Simulation summary

compound  space group  system  functional  remark  result
monoclinic ZrO₂  -  (Ta_Zr + Cl_O) complex, charge 0, spin 1, on the O site with 3 Zr at a mean 2.09 Å, about C1 symmetry, nucleus: O with 3 Zr at 2.14 to 2.29 Å and 1 Ta at 2.22 Å, 2.22 Å from the atom with the most spin  HSE06 hybrid DFT  -  a_iso(¹⁷O) 1.07 MHz; ¹⁷O dipolar hyperfine coupling T (A∥ = a_iso + 2T) 1.93 MHz; ¹⁷O NQCC -1.80 MHz; asymmetry of the EFG tensor 0.16; site spin magnetisation (Voronoi-cell integration) 0.065 electrons; site-projected net spin of p character (PAW sphere) 0.011 electrons
α-Al₂O₃  -  Re_Al defect, charge +1, spin 3/2, about C3 symmetry, nucleus: O with 4 Al at 1.82 to 1.98 Å, 3.85 Å from the atom with the most spin, mean of 3 alike  PBEsol on HSE06 geometries  -  a_iso(¹⁷O) -1.42 MHz; ¹⁷O dipolar hyperfine coupling T (A∥ = a_iso + 2T) -0.38 MHz; ¹⁷O NQCC 2.14 MHz; site spin magnetisation (Voronoi-cell integration) 0.004 electrons
monoclinic HfO₂  P2₁/c, #14  (N_O + In_Hf) complex, charge -1, spin 1/2, on the O site with 3 Hf at a mean 2.08 Å, about C1 symmetry, nucleus: O with 4 Hf at 2.14 to 2.26 Å, 2.99 Å from the atom with the most spin  r2SCAN on HSE06 geometries  this charge is never the stable one; in a test radical the isotropic part was over 25% off the all-electron value  a_iso(¹⁷O) -5.67 MHz; ¹⁷O dipolar hyperfine coupling T (A∥ = a_iso + 2T) -2.55 MHz
ordered Hf₀.₅Zr₀.₅O₂  Pc, #7  (W_Hf + Al_Zr) complex, polar orthorhombic phase, Hf and Zr in alternate (001) planes, charge -2, spin 3/2, about C1 symmetry, nucleus: O with 1 Al at 1.87 Å, 1 W at 2.09 Å and 1 Zr at 2.15 Å, 2.09 Å from the atom with the most spin  HSE06 hybrid DFT  -  a_iso(¹⁷O) -4.27 MHz; ¹⁷O dipolar hyperfine coupling T (A∥ = a_iso + 2T) 3.03 MHz; ¹⁷O NQCC 3.37 MHz; asymmetry of the EFG tensor 0.76; site spin magnetisation (Voronoi-cell integration) 0.120 electrons; s-orbital spin population in the atom's PAW sphere 0.001 electrons